HSE06 run on 4H-silicon carbide, iridium on the silicon site, 4H polytype, charge -1, spin 1, on the hexagonal site of Si, about Cs symmetry, nucleus: Ir with 4 C at 2.01 to 2.08 Å, part of the defect and with the most spin (remark: transition-metal guests' couplings missed their lab check; the ground state is unsure; much of the isotropic part may be the PAW potential's error; the PAW potential made test molecules' isotropic parts too large; the orbital term is left out, and may be large; the isotropic part lacks core polarization; in a test radical the isotropic part was over 25% off the all-electron value) finished: isotropic ¹⁹³Ir hyperfine coupling a = -29.5 MHz
DD-PBE0 on HSE06 geometries run on rutile germanium dioxide (space group P4₂/mnm, no. 136), iridium on the germanium site, charge +1, spin 1, about D2h symmetry, nucleus: Ir with 6 O at 1.92 to 1.93 Å, part of the defect and with the most spin (remark: transition-metal guests' couplings missed their lab check; much of the isotropic part may be the PAW potential's error; the PAW potential made test molecules' isotropic parts too large; the orbital term is left out, and may be large; the isotropic part lacks core polarization) finished: isotropic ¹⁹³Ir hyperfine coupling a = -86.0 MHz